Simulation summary

intermetallic NiCu6 in #69 was studied in DFT (LDA) (remark: doubtful: it includes the strain energy of another functional's geometry), where its E_f equals 0.05 eV/atom.
As5SbS4Te5 in #156 was studied in GAM (remark: doubtful: it includes the strain energy of another functional's geometry), where its E_f equals 0.22 eV/atom.
Within rev-vdW-DF2, ordered Hf0.5Zr0.5S1.5Te0.5 in #156 is found to have an E_f of -1.50 eV/atom.
Within DFT (LDA), Sn2HgZn2Te5 (tin mercury zinc telluride) in #160 (remark: doubtful: it includes the strain energy of another functional's geometry) is found to have an E_f of -0.07 eV/atom.
Within DFT-PBEsol, SrCu2SiS4 in P-421m is found to have an E_f of -0.62 eV/atom.
Within DFT-r2SCAN, Ta4WSe10 (tantalum tungsten selenide) in #160 (remark: doubtful: it includes the strain energy of another functional's geometry) is found to have an E_f of -0.85 eV/atom.
CaLa5S8 (calcium lanthanum sulfide) in #82 was studied in BLYP (remark: doubtful: it includes the strain energy of another functional's geometry), where its E_f equals -2.23 eV/atom.
Zr4CuNi in I422 was studied in DFT-PBEsol, where its E_f equals -0.24 eV/atom.
intermetallic SrIn2 in #191 was studied in DFT-PBEsol, where its E_f equals -0.44 eV/atom.
intermetallic TiZnIn in #194 was studied in DFT-r2SCAN, where its E_f equals -0.17 eV/atom.
Cs2SnBrCl3I2 in #38 was studied in DFT-PBEsol, where its E_f equals -1.39 eV/atom.
NbInF3 (niobium indium fluoride) in #221 was studied in vdW-DF3-opt1, where its E_f equals -1.79 eV/atom.
Within PET-OMat-S (machine-learned potential), Ca8Co in Fm-3m is found to have an E_f of 0.06 eV/atom.
intermetallic CrAu5 in #6 was studied in DFT-HSE06, where its E_f equals -0.06 eV/atom.
Within DFT-r2SCAN, intermetallic NbAg7 in #225 is found to have an E_f of 0.35 eV/atom.
B5AlN4P2 in #146 was studied in DFT (LDA) (remark: doubtful: it includes the strain energy of another functional's geometry), where its E_f equals -0.79 eV/atom.
Sn2TiPbO6 in P4mm was studied in MACE-MPA-0 (machine-learned potential) (remark: doubtful: it relaxed to a cell whose proportions differ from the given one's by over 8%), where its E_f equals -2.00 eV/atom.
Within DFT-HSE06, USiS in P4/nmm is found to have an E_f of -1.38 eV/atom.
MnIrO4 (manganese iridium oxide) in #12 was studied in DFT (LDA) (remark: doubtful: it includes the strain energy of another functional's geometry), where its E_f equals -1.28 eV/atom.
Within SevenNet-0 (machine-learned potential), intermetallic RuAu7 in #139 (remark: doubtful) is found to have an E_f of 0.22 eV/atom.
C18H12BrN3O3 in #2 was studied in DFT (LDA) (remark: doubtful: it includes the strain energy of another functional's geometry), where its E_f equals -0.16 eV/atom.
Within DFT-PBEsol, intermetallic Rh2CoPtAl4 in #166 is found to have an E_f of -0.90 eV/atom.
intermetallic MoRhCu4 in #216 was studied in r2SCAN-L, where its E_f equals 0.12 eV/atom.
intermetallic CoPt4Zn in #123 was studied in rVV10, where its E_f equals -0.22 eV/atom.
intermetallic Pd9AuSn2 in #164 was studied in AM05 (remark: doubtful: it includes the strain energy of another functional's geometry), where its E_f equals -0.34 eV/atom.
LaNi2TaO6 (lanthanum nickel tantalum oxide) in #146 was studied in DFT-r2SCAN, where its E_f equals -2.49 eV/atom.
InGa6As5P2 in Imm2 was studied in DFT-r2SCAN, where its E_f equals -0.45 eV/atom.
RuPtAgAl in F-43m was studied in MACE-MPA-0 (machine-learned potential), where its E_f equals -0.04 eV/atom.
BaBiSbB2O7 in #146 was studied in DFT-PBEsol, where its E_f equals -2.16 eV/atom.
Within MACE-MPA-0 (machine-learned potential), Co6NiTa2V2 in P3m1 is found to have an E_f of -0.09 eV/atom.
CrMoO3 in R-3c was studied in DFT (LDA) (remark: doubtful: it includes the strain energy of another functional's geometry), where its E_f equals -1.84 eV/atom.
GeSb2Se2Te2 in #166 was studied in LAK (remark: doubtful: it includes the strain energy of another functional's geometry), where its E_f equals 0.20 eV/atom.